With r²SCAN+D3(BJ), we obtain for ZnSnSe2 [R3m] a formation energy of -0.50 eV/atom.

Calculations on SnZn3Se2Te2 [Amm2] with PBEsol yield a formation energy of -0.39 eV/atom.

Calculations on In3AlGaBAs6 [Cm] with PBEsol yield a formation energy of -0.11 eV/atom.

With r²SCAN+rVV10, we obtain for Pd2CaPSb [I4mm] a formation energy of -0.79 eV/atom.